First-principles data

| Formula | Space group | System | Theory | Remark | Result |
|---|---|---|---|---|---|
| CsCl-type CoTi | - | Pd_Ti, 1 in every 16 substituted | r²SCAN+rVV10 | - | density of states within about 0.4 eV of the Fermi level 0.555 states/eV per atom; spin polarisation near the Fermi level 52.38 %; net spin moment of the cell 11.5 μB; largest spin moment on one atom 1.359 μB |
| AgBaCuO2 | C2/c | - | SevenNet-0 (machine-learned potential) | - | transverse speed of sound in a polycrystal 1.903 km/s; elastic Debye temperature 241.0 K |
| As2MnSc3Zr3 | P31m | Ta_Zr, 1 in every 9 substituted | HSE06 | - | density of states within about 0.4 eV of the Fermi level 0.630 states/eV per atom |
| ordered Mo0.5W0.5STe | P-6m2 | - | HSE06 | - | calculated gap between filled and empty levels 0.092 eV |
| Bi2O2Sr5 | P4/mmm | F_O, 1 in every 8 substituted | HSE06 | - | calculated gap between filled and empty levels 0.000 eV |
| Hf2N3V | P-3m1 | W_V, 1 in every 4 substituted | PBEsol | doubtful | substitution energy 1.93 eV |
| AuPt4Sn | P21/m | - | r²SCAN+SOC | - | density of states within about 0.4 eV of the Fermi level 0.508 states/eV per atom |
| Al4BaPt4 (001) | I4/m | film thickness 9.2 Å | r²SCAN | doubtful | density of states within about 0.2 eV of the Fermi level 0.509 states/eV per atom |